Calculated properties

At the r²SCAN level, H interstitial in low-density amorphous InGaZnO4 (4.75 g/cm³) (168-atom sample no. 2) (remark: a learned potential made the glass; not checked against measurements) shows a ⟨E⟩ over all O sites minus E of the most stable configuration found, charge state +1 of 0.98 eV and a standard deviation of the O-site energies, all sites, +1 charge state of 0.38 eV.